First-principles data

At the r²SCAN level, the O dopant at a symmetric tilt grain boundary in bcc Mo (Σ17, boundary plane (530), rotation axis [001]) (interstitial, 3.46 solute atoms per nm²) (remark: the solute changed the boundary's structure) shows a nearest-neighbour O–Mo spacing (minimum) of 2.07 Å, a Bader charge of the O solute of -1.25 e and an additional expansion perpendicular to the boundary plane vs. the clean boundary of 0.24 Å.